Computed values

formula & space group & functional & shear modulus [GPa] & Young's modulus [GPa] & observed \\
\hline
LuScBr$_4$Cl$_2$ & C2/m, no. 12 & r2SCAN+rVV10 & 12 & 31 & - \\
MgHfSe$_2$ & P6$_3$/mmc, no. 194 & r2SCAN+rVV10 & 58 & 145 & - \\
Ti$_3$SbB$_3$O$_{13}$ & R3, no. 146 & r²SCAN & 73.3 & 189 & - \\
Sr$_3$YO$_4$ & I4/mmm, no. 139 & r²SCAN & 67 & 167 & - \\
InAsSe3 & Pnma & r2SCAN+rVV10 & 12 & 32 & - \\
FeNiSi2 & P21 & r²SCAN & 127 & 315 & - \\
In2RhNi & P4/mmm, #123 & r2SCAN+rVV10 & 46 & 127 & - \\
Ti$_2$Ge & P$\bar{6}$2m, no. 189 & r²SCAN & 81 & 205 & - \\
CaPt2AuB & Pmm2 & r²SCAN & 46 & 125 & - \\
Pd$_2$BeB & Amm2, no. 38 & PBEsol & 79 & 213 & - \\
breyite (CaSiO$_3$) & P$\bar{1}$, no. 2 & r²SCAN & 43 & 110 & - \\
ScCm$_7$Mo$_6$O$_{30}$ & R$\bar{3}$, no. 148 & r2SCAN+U & 60 & 157 & - \\
beta-CuCl & - & r²SCAN & 10 & 28 & CuCl (F-43m): shear modulus 8.9 GPa, Young's modulus 24.8 GPa \\
Ta$_2$Co$_2$InSb & P$\bar{4}$m2, no. 115 & r2SCAN+rVV10 & 94 & 241 & - \\
CaNb$_2$O$_4$ & Pbcm, no. 57 & r²SCAN & 74 & 193 & - \\
Ba$_2$PbTiO$_6$ & Amm2, no. 38 & r²SCAN & 70 & 174 & - \\